Computed values

Q: What does HSE06 on r2SCAN+rVV10 geometries give for m-phase Hf0.5Zr0.5O2 with P21/c symmetry (fully relaxed, single Hf16Zr16O64 SQS)?
A: The calculated E_gap is 5.4 eV.

Q: What does LAK + Boltzmann transport with a constant mean free path give for SnNbS2 (P6_3/mmc) (structure optimized with r2SCAN) (remark: the same calculation in r2SCAN missed its lab check; the mean Hall coefficient's sign depends on the scattering that is assumed; so anisotropic that a polycrystal's value can lie far from the mean)?
A: The low-field ordinary Hall constant at 295 K for a field applied along the a direction (positive if hole-like) is 1.57 ×10⁻¹⁰ m³/C, the weak-field ordinary Hall constant at 295 K for a c-axis field (positive if hole-like) is -2.36 ×10⁻¹⁰ m³/C and the low-field ordinary Hall constant at 295 K, averaged over field directions (positive if hole-like) is 0.261 ×10⁻¹⁰ m³/C.

Q: What does r2SCAN give for titanium(III) nitride (Fm-3m) (uniaxial strain ⊥ (110), zero transverse strain)?
A: The small-strain longitudinal modulus is 564 GPa.

Task: estimate the r2SCAN result for an O atom (bonded to 2 In and 1 Ga; 3.94 Å from the defect) at an O vacancy (charge 0; the missing O was bonded to 1 In and 3 Zn; nearest metals Zn at 1.8 Å, In at 1.9 Å, Zn at 2.3 Å and Zn at 2.7 Å) in low-density non-crystalline InGaZnO4 (mass density 5.24 g/cm³) (remark: such values missed their lab check; a learned potential made the glass).
Answer: ¹⁷O C_Q 3.11 MHz and electric field gradient asymmetry parameter 0.40

Q: What does HISS give for Si on N's site next to a vacancy of N in β-Si3N4 (P63/m) (on the N site with 3 Si neighbours at a mean 1.73 Å and the N site with 3 Si neighbours at a mean 1.74 Å, net spin 1 μB at charge +1 and 0 μB at charge 0, in a metastable form at charge +1) (remark: such values missed their lab check)?
A: The vertical photoluminescence energy for electron capture at charge +1 is 3.53 eV, the E_abs for electron photoemission to the conduction band from q = 0 (vertical) is 5.65 eV, the vertical photoluminescence energy for hole capture at charge 0 is 0.97 eV and the E_opt (vertical), hole photoionization to the valence band from charge +1 is 3.10 eV.

Q: What does rev-vdW-DF2 give for the band of the symmetric Si-O stretch of OH bonded to Si (mixed with the bend of OH bonded to Si; motion of the slab's own bonds; one mode per cell) on trimethylsilylated amorphous SiO2 (2.1 OSiMe3 nm⁻², 2.1 OH nm⁻²) (simulation cell of 1.5 nm²) (remark: not checked against measurements; one small patch, and a learned potential made the glass)?
A: The surface-normal component of the infrared intensity per cell is 2.3 km/mol.

Q: What does r2SCAN give for a Zn atom (neighbours O at 1.89, 1.89 and 1.93 Å; H at 1.86 Å; nearest metal Zn at 2.86 Å; 1.86 Å from the defect) at interstitial H (charge 0; as H on metal; nearest metals Zn at 1.7 Å, Zn at 1.9 Å, Zn at 2.7 Å, In at 2.8 Å and Zn at 2.8 Å) in amorphous In-Ga-Zn-O (In:Ga:Zn = 1:3:2) (remark: a learned potential made the glass; this form is never the stable one in HSE06)?
A: The s-like net spin within the atom's PAW radius is -0.008 electrons, the α minus β p-electron population in the atom's PAW sphere is 0.006 electrons and the d contribution to the atomic spin moment inside the PAW sphere is 0.042 electrons.

Task: estimate the rev-vdW-DF2 on r2SCAN+rVV10 geometries result for the reaction Ti-O + NH3 → Ti-NH2 + H-O of one molecule with one Ti-O bond in TiO2 glass (for one representative 1.92 Å Ti–O bond, attacked Ti coordinated by 6 O, leaving O by 3 Ti, at 97° and 155° to the breaking bond) (remark: not checked against measurements; a learned potential made the glass; other bonds change too; the search is unsure in glasses with a metal).
Answer: initial-state energy (molecule next to the bond) referenced to the free gas and the bare glass 1.63 eV

Q: What does ωB97M-V without VV10//ωB97X-D3(BJ) give for gaseous AlMe2(acac) (name: (acetylacetonato)dimethylaluminium) (remark: not checked against measurements)?
A: The static isotropic electronic polarizability α_iso is 17.8 Å^3.

Task: estimate the optB86b-vdW on r2SCAN geometries result for the point defect Hf_{Cu} in copper dialuminide (I4/mcm) (element-rich limits at μi = μi(pure element) or where a vacancy formation energy reaches zero, other compounds neglected) (remark: not checked against measurements).
Answer: solution energy of Hf under Cu-rich conditions, relative to bulk Hf 1.70 eV and solution energy of Hf under Al-rich conditions, relative to bulk Hf 1.22 eV

Task: estimate the PBE0-D3(BJ)//ωB97X-D3(BJ) result for the gas-phase dissociative ionization e⁻ + MoO2Cl(NMe2) → MoO2Cl⁺ + NMe2 + 2 e⁻ (remark: not checked against measurements).
Answer: Eth (thermochemical, 0 K) 12.96 eV

Task: estimate the r2SCAN+rVV10 result for Pt(MeCp)Me3 adsorbed on bare Mo(110) (not dissociated, surface concentration 0.89E14 cm-2) (remark: partly dissociated, with a bond stretched by over 18%).
Answer: shortest Pt-Mo bond length between adsorbate and surface 2.66 Å, shortest C-Mo bond length between adsorbate and surface 2.29 Å, shortest H-Mo bond length between adsorbate and surface 2.02 Å, largest-magnitude change in Pt-C bond length on adsorption (signed) 2.044 Å, largest-magnitude change in C-H bond length on adsorption (signed) 0.076 Å and largest change in carbon-carbon bond length on adsorption 0.033 Å

Task: estimate the r2SCAN+rVV10 result for atomic Cl adsorbed on fluorinated wurtzite ZnO(0001), with 5.6 bridging F per nm² (coverage 0.92 per nm²) (remark: a self-trapped state could be lower; the gap nearly closes, so it's sensitive to the cell and method; the slab has an unscreened polarization field; a bond of the surface opens).
Answer: nonlocal dispersion component of E_ads -0.16 eV, adsorption ΔZPE 0.03 eV and maximum harmonic frequency of the adsorbate 272 1/cm

Task: estimate the PBE0-D3(BJ)//ωB97X-D3(BJ) result for H⁺ fragment ion production via e⁻ + SiH3(OAc) → SiH2(OAc) + H⁺ + 2e⁻ in the gas phase (remark: not checked against measurements).
Answer: Eth (thermochemical, 0 K) 17.40 eV

Q: What does r2SCAN+rVV10//rev-vdW-DF2 give for the reaction Ru(Me-amd)2(CO)2* → Ru(Me-amd)2(CO)* + CO* on Ru(0001) (Me-amd: N,N'-dimethylacetamidinate) (remark: this method puts whole depositions too far uphill)?
A: The reaction energy E_rxn, non-interacting separate adsorbates is -1.48 eV.

Task: estimate the ωB97M-V/SMD//B3LYP-D4 result for aqueous-phase Si–F scission of Si(OH)F2-F by the OH⁻ ion (3 additional explicit water molecules, 1 M etchant, associative mechanism) (remark: this method missed its lab check; the change with temperature is unreliable).
Answer: largest free energy barrier at 80 °C measured from the reactants or any preceding minimum 52.1 kJ mol⁻¹ and log10 of the pseudo-first-order Eyring rate constant per bond in s⁻¹ at 80 °C and 1 mol/L etchant 5.2

Q: What does r2SCAN on r2SCAN+rVV10 geometries give for a freestanding (001)-oriented Hf0.5Zr0.5O2 thin film 6 cation layers thick, cut from the ferroelectric orthorhombic Pca2_1 phase (c-axis bulk polarization, alternating hafnium and zirconium planes, uncovered surfaces, face polarity assigned as cut) (remark: not checked against measurements)?
A: The polymorph energy of the bulk from which the slab was cut, measured from the monoclinic (P21/c) bulk is 55.3 meV per cation.

Task: estimate the ωB97M-V/SMD//B3LYP-D4 result for the aqueous oxidation of the Ge-Si bond of GeH3-SiH3 (a cluster model of SiGe) by peracetic acid (3 further explicit waters, etchant at 1 mol/L, one-step oxidation) (remark: this method missed its lab check).
Answer: reactant-complex free energy at 25 °C, referenced to the free reactants 23.9 kJ mol⁻¹, Gibbs energy of the transition state relative to the separated reactants (Ge-O forms, Si-O forms, Ge-Si breaks, O-O breaks and H transfer, 25 °C) 113.8 kJ/mol and free energy of the product complex with respect to the isolated reactants at 25 °C -410.3 kJ mol⁻¹

Task: estimate the PBE0-D3(BJ)//ωB97X-D3(BJ) result for the gas-phase dissociation Sn(NH2) → Sn + NH2 (remark: not checked against measurements; an atom's spin-orbit lowering may be too small).
Answer: bond dissociation energy at 0 K 2.97 eV

Task: estimate the r2SCAN+rVV10 result for the etch step Cl2(g) → Cl (held as an anion, near the surface but with no covalent bond to it) + Cl (on the site's own Si and its neighbour Ge), with the surface's Si-Ge (the named bond) parted (the first reaction of Cl2 near the Si-Ge dimer bond of (*Ge)2(*GeCl)SiCl; Ge in place of three of the site's Si neighbours) on Si(100)(2×1)-Cl, one Cl atop each dimer atom (cell area 1.18 nm²).
Answer: zero-point energy correction to the activation barrier, relative to the adsorbed state -0.01 eV, ZPE correction to the transition-state energy (vs. separated reactants) 0.00 eV, zero-point correction to the adsorption energy before reaction 0.01 eV and zero-point energy correction to the reaction energy, from separated reactants to product 0.03 eV

Q: What does r2SCAN+rVV10 give for an O atom (bonded to C, and to Hf of the surface) of intact adsorbed acetylacetone (enol) on fluorinated monoclinic HfO2(-111) surface (18.3 F/nm²) (θ = 0.76 nm⁻²) (remark: the surface is metastable, as it has a lower form; a bond of the surface opens)?
A: The oxygen–carbon bond length is 1.29 Å, the r(O_ads–Hf_surf) is 1.98 Å and the vertical distance above the highest heavy atom of the adsorbate-free surface is 1.1 Å.

Task: estimate the scalar-relativistic ωB97M-V result for the isolated neutral Ba–La diatomic system (lowest electronic state found, unrestricted calculation) (remark: unlike r2SCAN's).
Answer: net number of unpaired spins at a separation of 0.4 Å 1, net number of unpaired spins at a separation of 0.7 Å 3, net number of unpaired spins at a separation of 1.5 Å 3, net number of unpaired spins at a separation of 1.6 Å 3, net number of unpaired spins at a separation of 2.2 Å 1 and net number of unpaired spins at a separation of 2.4 Å 1

Q: What does r2SCAN give for a Zn atom (bonded to 4 O at 1.93 to 2.07 Å) in amorphous Ga-Zn-O with Ga:Zn = 1:5 (quenched structure 1, no defects) (remark: such values missed their lab check; a learned potential made the glass)?
A: The ⁶⁷Zn quadrupolar coupling constant C_Q is 13.4 MHz and the electric field gradient asymmetry parameter is 0.72.

Q: What does HSE06+D3(BJ)//r2SCAN+rVV10 give for a 6-atom Au cluster on bare Ge(100), with buckled dimers (p(2×2)) (unreacted with the surface) (remark: the same calculation in r2SCAN+rVV10 missed its lab check; rests on an intact structure that is metastable against reacting with the surface)?
A: The energy of the heaped or upright form less the flat-lying form is 0.68 eV.

Q: What does r2SCAN-D4/SMD//B3LYP-D4 give for the aqueous cleavage of the Si-O bond of Si(OSi(OH)3)2F-OSi(OH)3 (a cluster model of SiO2) by acid hydrolysis with H3O⁺ (3 additional explicit water molecules, 1 M etchant, associative mechanism) (remark: this method missed its lab check; the change with temperature is unreliable; probably too high, as the hydronium must stay beside the bond)?
A: The log10 of the pseudo-first-order Eyring rate constant per bond in s⁻¹ at 80 °C and 1 mol/L etchant is -1.6 and the log10 of the pseudo-first-order Eyring rate constant per bond in s⁻¹ at 160 °C and 1 mol/L etchant is -1.0.

Q: What does B2GP-PLYP-D3(BJ)//ωB97X-D3(BJ) give for the gas-phase dissociative ionization e⁻ + Hf(EtCp)(NMe2) → Hf(EtCp) + NMe2⁺ + 2 e⁻ (remark: not checked against measurements; spin-contaminated; a ground state's spin is unsure; the ion is taken intact, though it has a lower isomer)?
A: The Eth (thermochemical, 0 K) is 12.79 eV.

Q: What does rev-vdW-DF2 give for an anti-aligned van der Waals bilayer of ZrSe2 with an AbC bottom layer and a CbA top layer (vertical pressure Pz = 4 GPa, site labels in bottom-up order, uppercase anions) (remark: not checked against measurements; sensitive to the choice of valence shells)?
A: The enthalpy difference ΔH with respect to the AbC AcB stacking order is 210.32 meV per unit cell and the distance from the top atomic plane of the lower layer to the bottom atomic plane of the upper layer is 3.171 Å.

Task: estimate the HSE06 result for polar orthorhombic (Pca21) ZrO2 with Te on 3.12% of the cation sites (fully relaxed, single Zr31TeO64 SQS) (remark: not checked against measurements).
Answer: calculated E_gap (counting any defect levels) 4.5 eV

Task: estimate the HISS result for near-interfacial V_O defect with one H atom added, a-Al2O3 on a-In3GaZn2O8 (z = 1.3 Å into amorphous In3GaZn2O8, with z = 0 at interface 1) (remark: one site in one model; the glass itself may hold the carrier; the passivant doesn't stay bonded at the defect; includes a wider rearrangement of the stack; the same calculation in HSE06 missed its lab check).
Answer: thermodynamic charge-state transition energy (+3/+1) measured from the valence band top of amorphous In3GaZn2O8 3.19 eV

Q: What does optB88-vdW//rev-vdW-DF2 give for an adlayer of NO on Si-terminated CoSi2(111) (1.12 nm² cell) (remark: not checked against measurements; at best metastable in rev-vdW-DF2; a forced packing, past saturation)?
A: The average adsorption energy per adsorbate at a coverage of 12.6 nm⁻² (negative if bound) is -1.19 eV.

Q: What does HSE06 on r2SCAN+rVV10 geometries give for GaN:Mg,Zr (4.17 and 4.17 cat%, respectively), layered hexagonal structure with the layers fixed flat (fully relaxed, single Ga44Mg2Zr2N48 SQS) (remark: not checked against measurements)?
A: The relative energy with respect to the wurtzite phase is 415.7 meV per formula unit.

Task: estimate the CCSD(T)//ωB97X-D3(BJ) result for the gas-phase dissociative electron attachment e⁻ + SiH3O → Si(O)H2⁻ + H (parent molecule: siloxy radical) (remark: not checked against measurements).
Answer: Eth (thermochemical, 0 K) 0.43 eV